We ran PBEsol on the (110) surface of Fe5Pt2PdNi2 (Pmmm) (4.3 Å film) and found that its surface energy is 2.13 J/m².